Simulation summary

crystal; system; functional; remark; result
clean W(110); "bis(ethylcyclopentadienyl)ruthenium adsorbed on a full inhibitor layer of aniline (bound by aniline → C6H6N* + ½ H2; 2.7 per nm²), less one molecule per cell,, 1.48 nm² surface unit cell"; transition-state theory on optB88-vdW//r2SCAN+rVV10; "not checked against measurements; with estimated vibrations"; "Arrhenius activation energy of molecular desorption (250 °C) 1.07 eV; log10 of the rate constant of molecular desorption in s⁻¹ (150 °C) 5.5; log10 of the rate constant of molecular desorption in s⁻¹ (250 °C) 7.9; log10 of the rate constant of molecular desorption in s⁻¹ (350 °C) 9.6"
clean Cu(111); "H2O adsorbed on a full inhibitor layer of 1-hexyne (bound by BuCCH → C6H9* + ½ H2; 6.1 per nm²), 1.48 nm² surface unit cell"; r2SCAN+rVV10; "this method missed its lab check on layers' densities and losses; includes a rearrangement of the surface"; molecular adsorption energy (negative if bound) -0.17 eV
bare TiN(100); "reaction C4H10N* → C4H8 + NH2* at a full inhibitor layer of butylamine (bound by BuNH2 → C4H10N* + ½ H2; 5.6 per nm²), 1.78 nm² cell"; transition-state theory on optB88-vdW//r2SCAN+rVV10; "r2SCAN+rVV10 missed its lab check on layers' densities and losses; with estimated vibrations"; log10 of the rate constant of the forward reaction in s⁻¹ (250 °C) -10.0
bare Ru(0001); "bis(ethylcyclopentadienyl)ruthenium adsorbed on a full inhibitor layer of pinacolborane (bound by HBpin → BC6H12O2* + ½ H2; 2.5 per nm²), less one molecule per cell,, 1.57 nm² cell"; transition-state theory on optB88-vdW//r2SCAN+rVV10; "not checked against measurements; with estimated vibrations"; "Arrhenius activation energy of molecular desorption (250 °C) 0.79 eV; log10 of the rate constant of molecular desorption in s⁻¹ (150 °C) 9.1; log10 of the rate constant of molecular desorption in s⁻¹ (250 °C) 10.9; log10 of the rate constant of molecular desorption in s⁻¹ (350 °C) 12.1"
OH-terminated amorphous HfO2 (6.7 OH nm⁻²); "reaction [C2H5S2]* + HfCl4 → Cl* + [C2H5S2]HfCl3 at a full inhibitor layer of 1,2-ethanedithiol (bound by ethanedithiol + OH* → C2H5S2* + H2O; 3.3 per nm²), A = 1.19 nm², P = 10 Pa"; transition-state theory on ωB97M-V//r2SCAN+rVV10; "not checked against measurements; one patch of a glass that a learned potential made; the separated products may be too high; with estimated vibrations"; "Arrhenius activation energy of desorption of the gaseous product (250 °C) 1.46 eV; log10 of the rate constant of desorption of the gaseous product in s⁻¹ (250 °C) 6.1"
clean Mo(110); full inhibitor layer of benzenethiol (bound by PhSH → C6H5S* + ½ H2), 2.0 molecules per nm² in a 1.54 nm² surface cell; r2SCAN+rVV10; -; work function 3.71 eV
α-cristobalite SiO2(101) with 4.9 NH2 per nm²; reaction N-H* + RuCp2 → N-Ru(C5H5)* + CpH (RuCp2 = bis(cyclopentadienyl)ruthenium), 1.63 nm² cell, gas at 10 Pa; transition-state theory on ωB97M-V//r2SCAN+rVV10; "r2SCAN+rVV10 missed its lab check on sticking probabilities; a higher saddle may lie on the way; the slab has a lower form; the surface is metastable, as it has a lower form"; "Arrhenius activation energy of the reaction from the adsorbed state (250 °C) 2.85 eV; log10 of the rate constant of the reaction from the adsorbed state in s⁻¹ (250 °C) -15.3; log10 of the reverse rate constant in s⁻¹ (250 °C) 6.6; log10 of the reaction probability per collision (250 °C) -24.6"
Cu2O(100) with 5.6 bridging OH per nm² (a model of copper's native oxide), carrying the product of Mo(cht)(CO)3 → Mo(cht)(CO)2* + CO; H2 adsorbed, 1.43 nm² surface unit cell; optB88-vdW//r2SCAN+rVV10; "not checked against measurements; the reference surface relaxed to a lower form"; molecular adsorption energy (negative if bound) -0.12 eV
Si(100)-2×1 fully covered by H–Si–Si–NH2 dimers with the same orientation along the row; MoO2Cl2 adsorbed, 1.18 nm² surface unit cell; transition-state theory on HSE06-D3(BJ)//r2SCAN+rVV10; not checked against measurements; "Arrhenius activation energy of molecular desorption (250 °C) 1.21 eV; log10 of the rate constant of molecular desorption in s⁻¹ (150 °C) 4.4; log10 of the rate constant of molecular desorption in s⁻¹ (250 °C) 7.2; log10 of the rate constant of molecular desorption in s⁻¹ (350 °C) 9.0; log10 of the rate constant of molecular desorption in s⁻¹ (450 °C) 10.4"
amorphous Si3N4 film surface with NH2 and NH site densities of 4.3 and 4.3 nm⁻², respectively; "reaction [C9H21NO3Si]H* + Hf(NMe2)4 → [C9H21NO3Si]Hf(NMe2)3* + HNMe2 (Hf(NMe2)4 = tetrakis(dimethylamido)hafnium) at a full inhibitor layer of (3-aminopropyl)triethoxysilane (bound by APTES → SiC9H22NO3* + H*; 1.7 per nm²), A = 1.16 nm², P = 10 Pa"; transition-state theory on optB88-vdW//r2SCAN+rVV10; "not checked against measurements; an unconfirmed saddle; its edge-sharing tetrahedra may be unusually reactive; one patch of a glass that a learned potential made; the reference layer relaxed to a lower form; the slab has a lower form; with estimated vibrations"; "Arrhenius activation energy of the reaction from the adsorbed state (250 °C) 0.96 eV; log10 of the rate constant of the reaction from the adsorbed state in s⁻¹ (250 °C) 3.9; log10 of the reverse rate constant in s⁻¹ (250 °C) 9.4; log10 of the reaction probability per collision (250 °C) -9.1"
amorphous Ta2O5 with 4.7 OH/nm² after Mo(cht)(CO)3 → Mo(cht)(CO)2* + CO; reaction Mo(cht)(CO)2* + H2 → Mo(cht)(CO)2(H2) (which leaves the surface), 1.27 nm² surface unit cell; HSE06-D3(BJ)//r2SCAN+rVV10; "not checked against measurements; one patch of a glass that a learned potential made; the slab has a lower form"; "activation barrier (from the adsorbed state) 0.82 eV; transition-state energy (relative to the separated reactants) 0.68 eV; reaction energy (from the separated reactants to the adsorbed products) 0.28 eV; reaction energy (from the separated reactants to the separated products) 1.52 eV; desorption energy of the gaseous product 1.23 eV"
(0001) surface of wurtzite CoO bearing 5.7 bridging OH groups per square nanometre, representing cobalt native oxide; "reaction O-H* + Ru(tmm)(CO)3 → O-Ru(CO)3(tmm·H)* (Ru(tmm)(CO)3 = tricarbonyl(trimethylenemethane)ruthenium) at a full inhibitor layer of aniline (bound by aniline + OH* → C6H6N* + H2O; 3.6 per nm²), A = 1.40 nm², P = 10 Pa"; transition-state theory on HSE06-D3(BJ)//r2SCAN+rVV10; "not checked against measurements; an upper limit; from a constrained structure, not a true saddle; the final products' energy is unknown; the true top may be higher; with estimated vibrations"; "log10 of the net rate per site in s⁻¹, ignoring competing reactions (150 °C) -31.3; log10 of the net rate per site in s⁻¹, ignoring competing reactions (250 °C) -25.4; log10 of the net rate per site in s⁻¹, ignoring competing reactions (350 °C) -21.5"
clean Co(0001); "reaction C6H9* + H2 → hexyne + H* at a full inhibitor layer of 3-hexyne (bound by hexyne → C6H9* + ½ H2; 3.4 per nm²), 1.47 nm² surface unit cell"; rev-vdW-DF2//r2SCAN+rVV10; r2SCAN+rVV10 missed its lab check on layers' densities and losses; "reaction energy (from the separated reactants to the adsorbed products) -0.78 eV; reaction energy (from the separated reactants to the separated products) 0.93 eV; reaction energy (from the separated reactants to the separated products, with the surface annealed) 0.87 eV; desorption energy of the gaseous product 1.71 eV"
dimerized (100) face of Si0.5Ge0.5 (2×1 reconstruction, every dimer atom singly H-terminated); reaction Si3H8 → SiH(SiH3)2* + H* (opening one of the surface's Si-Ge bonds), 1.22 nm² surface unit cell; r2SCAN+rVV10; one random arrangement of the alloy; "length of the new Si-Ge bond in the product 2.38 Å; length of the new H-Si bond in the product 1.49 Å"
amorphous Al2O3 with 7.2 OH per nm²; reaction butanal → butanal* (bound by its C and its O, with one of the surface's OH pulled off it and onto the C in the product's settled form), 1.11 nm² cell, gas at 10 Pa; transition-state theory on ωB97M-V//r2SCAN+rVV10; "r2SCAN+rVV10 missed its lab check on sticking probabilities; includes a surface proton's move; one patch of a glass that a learned potential made; the product can fall back, so it assumes a further step that takes 1 s; the slab has a lower form"; "log10 of the net rate per site in s⁻¹, ignoring competing reactions (150 °C) -7.5; log10 of the net rate per site in s⁻¹, ignoring competing reactions (250 °C) -6.8; log10 of the net rate per site in s⁻¹, ignoring competing reactions (350 °C) -8.0; log10 of the net rate per site in s⁻¹, ignoring competing reactions (450 °C) -8.9"
amorphous TiO2 with 4.1 OH per nm², carrying the product of O-H* + MoO2Br2 → O-MoO2Br* + HBr; H2 adsorbed, 1.46 nm² surface unit cell; transition-state theory on optB88-vdW//r2SCAN+rVV10; "not checked against measurements; one patch of a glass that a learned potential made; the precursor's own reaction is doubtful"; "Arrhenius activation energy of molecular desorption (250 °C) 0.03 eV; log10 of the rate constant of molecular desorption in s⁻¹ (150 °C) 12.2; log10 of the rate constant of molecular desorption in s⁻¹ (250 °C) 12.2; log10 of the rate constant of molecular desorption in s⁻¹ (350 °C) 12.3; log10 of the rate constant of molecular desorption in s⁻¹ (450 °C) 12.3"
OH-terminated disordered RuO2 layer on Ru(0001) at 3.8 OH/nm², modelling native ruthenium oxide; "MoCl5 adsorbed on a full inhibitor layer of aniline (bound by aniline + OH* → C6H6N* + H2O; 3.8 per nm²), 1.57 nm² surface unit cell"; optB88-vdW//r2SCAN+rVV10; "not checked against measurements; its electronic state is in doubt; one patch of a glass that a learned potential made; the adsorbed precursor is ionized, so this holds only at about one per cell"; molecular adsorption energy (negative if bound) -1.12 eV
amorphous WO3 with an OH density of 4.1 nm⁻², as a model of native W oxide; "MoO2Cl2 adsorbed on a full inhibitor layer of trimethoxy(propyl)silane (bound by Si(nPr)(OMe)3 + H* → SiC5H13O2* + CH4O; 2.0 per nm²), 1.46 nm² surface unit cell"; optB88-vdW//r2SCAN+rVV10; "not checked against measurements; one patch of a glass that a learned potential made"; molecular adsorption energy (negative if bound) -0.75 eV